First-principles data

r2SCAN meta-GGA predicts that manganese tetraboride [P2<sub>1</sub>/c] (nonmagnetic calculation) has a modulus of elasticity in shear of 258 GPa and a modulus of elasticity of 594 GPa. r2SCAN meta-GGA gives Na₂FeCuAs₂ [P-4m2] a modulus of elasticity in shear of 30 GPa and a modulus of elasticity of 74 GPa. r2SCAN+rVV10 gives hexagonal antiperovskite Ba<sub>3</sub>SbN [P6<sub>3</sub>/mmc] a modulus of elasticity in shear of 16 GPa and a modulus of elasticity of 42 GPa. r2SCAN meta-GGA predicts that LaIn7 [P4/mmm] has a modulus of elasticity in shear of 5 GPa and a modulus of elasticity of 15 GPa. r2SCAN+rVV10 predicts that thallium manganese chromium oxide (TlMnCrO<sub>4</sub>) [P1] has a modulus of elasticity in shear of 29 GPa and a modulus of elasticity of 73 GPa. GGA-PBE predicts that barium magnesium germanide (BaMgGe) [P4/nmm] has a modulus of elasticity in shear of 23 GPa and a modulus of elasticity of 55 GPa. r2SCAN meta-GGA gives HfGeS [P4/nmm] a modulus of elasticity in shear of 89.5 GPa and a modulus of elasticity of 220 GPa. r2SCAN meta-GGA predicts that barium scandium oxide (Ba<sub>2</sub>Sc<sub>2</sub>O<sub>5</sub>) [Ima2] has a modulus of elasticity in shear of 51 GPa and a modulus of elasticity of 131 GPa. r2SCAN+rVV10 gives CsPSO<sub>6</sub> [P1] a modulus of elasticity in shear of 10 GPa and a modulus of elasticity of 25 GPa. r2SCAN meta-GGA predicts that gadolinium protactinium nitride (GdPa<sub>4</sub>N<sub>5</sub>) [P4/nmm] has a modulus of elasticity in shear of 101 GPa and a modulus of elasticity of 262 GPa. r2SCAN meta-GGA predicts that AlVN2 [R-3m] has a modulus of elasticity in shear of 220 GPa and a modulus of elasticity of 520 GPa. r2SCAN meta-GGA gives silver iridium telluride (AgIrTe<sub>2</sub>) [Fd-3m] a modulus of elasticity in shear of 20 GPa and a modulus of elasticity of 56 GPa. GGA-PBE gives W2B [I4/mcm] a modulus of elasticity in shear of 155 GPa and a modulus of elasticity of 403 GPa. r2SCAN meta-GGA predicts that TaCo<sub>2</sub>PH [Cmcm] has a modulus of elasticity in shear of 97.4 GPa and a modulus of elasticity of 260 GPa. r2SCAN meta-GGA gives L21 Ni<sub>2</sub>ZrIn a modulus of elasticity in shear of 59 GPa and a modulus of elasticity of 157 GPa. r2SCAN meta-GGA gives intermetallic Ta<sub>3</sub>Ga<sub>2</sub> [P4/mbm] a modulus of elasticity in shear of 119.9 GPa and a modulus of elasticity of 300 GPa. r2SCAN+U predicts that erbium chromium oxide (ErCrO<sub>4</sub>) [I4<sub>1</sub>/a] has a modulus of elasticity in shear of 66 GPa and a modulus of elasticity of 174 GPa. r2SCAN meta-GGA gives thorium nickel carbide (ThNiC) [P4<sub>2</sub>/mmc] a modulus of elasticity in shear of 43 GPa and a modulus of elasticity of 118 GPa. r2SCAN meta-GGA gives intermetallic ZrAuAl [P6<sub>3</sub>/mmc] a modulus of elasticity in shear of 67.1 GPa and a modulus of elasticity of 173 GPa. r2SCAN meta-GGA predicts that zirconium platinum beryllium silicide (Zr<sub>2</sub>Pt<sub>2</sub>BeSi) [Pmn2<sub>1</sub>] (nonmagnetic calculation) has a modulus of elasticity in shear of 98 GPa and a modulus of elasticity of 249 GPa. r2SCAN meta-GGA predicts that titanium molybdenum boride (TiMoB<sub>8</sub>) [Pmmm] has a modulus of elasticity in shear of 223 GPa and a modulus of elasticity of 519 GPa. GGA-PBE gives cubic Laves phase ZrNi<sub>2</sub> a modulus of elasticity in shear of 73.9 GPa and a modulus of elasticity of 193 GPa. r2SCAN meta-GGA predicts that titanium tungsten silicide (Ti<sub>5</sub>WSi<sub>4</sub>) [P4/m] has a modulus of elasticity in shear of 117.8 GPa and a modulus of elasticity of 287 GPa. r2SCAN meta-GGA predicts that sodium lithium tantalum sulfide (Na<sub>2</sub>Li<sub>3</sub>Ta<sub>5</sub>S<sub>10</sub>) [R3m] has a modulus of elasticity in shear of 61.9 GPa and a modulus of elasticity of 151 GPa.